Calculated properties

At the PBEsol on HSE06 geometries level, the H_i–O_i complex in m-ZrO2 (charge 0, spin 1/2, about C1 symmetry, nucleus: Zr with 8 O at 2.06 to 2.36 Å, 4.26 Å from the atom with the most spin) (remark: this charge is never the stable one; the isotropic part is numerically unsure by about 3 MHz; the isotropic part lacks core polarization) shows a ⁹¹Zr isotropic hyperfine coupling constant of -4.90 MHz.